According to PBEsol ΔSCF on HSE06 geometries, an added F atom (bonded to 1 Si at 1.78 Å; 0.6 Å into the amorphous SiO2 from the interface at the Si face (0001) of 4H-SiC) at a regular C-C bond with added 2 F (charge -2; 0.2 Å into the amorphous SiO2 from the interface at the Si face (0001) of 4H-SiC) in a stack of SiO2 on the polar planes of SiC (4H polytype, model 4) (remark: atoms' shifts narrowly missed their lab check; one small model of the interface; the passivant doesn't stay bonded at the defect) has a F 1s XPS peak position in binding energy (4H-SiC VBM at zero, calibrated to one measured peak) of 682.66 eV.